diffusion of the pair of substitutional Si and a vacancy on Ta sites along the (11-22) twin boundary in WC-type TaN by r2SCAN (remark: not checked against measurements; not relaxed in its magnetic state) => lowest-direction migration energy relative to bulk -1.22 eV, migration barrier in the easiest direction minus the bulk's, plus the segregation energy -4.78 eV
diffusion of the pair of substitutional Ti and a vacancy on Rh sites along the Σ5 (310)[001] symmetric tilt grain boundary in CsCl-type RhAl by r2SCAN (remark: not checked against measurements; a path might leave an antisite behind; may depend on the cell's width; not relaxed in its magnetic state) => lowest-direction migration energy relative to bulk -2.29 eV, migration barrier in the easiest direction minus the bulk's, plus the segregation energy -3.95 eV